Simulation summary

Crystal  Space group  Case  Method  Result
Ca<sub>2</sub>GeN<sub>4</sub>Ti  No. 82  -1% uniaxial strain along [100]  PBEsol  ΔE vs. the undeformed cell 0.292 meV atom⁻¹; σ<sub>uniaxial</sub> (tensile > 0) -1.587 GPa
phenacite-type germanium nitride  -  -1% biaxial strain in the (0001) plane  PET-OMAD-S (machine-learned potential)  ΔE vs. the undeformed cell 3.125 meV atom⁻¹; avg. in-plane stress (+ = tension) -4.084 GPa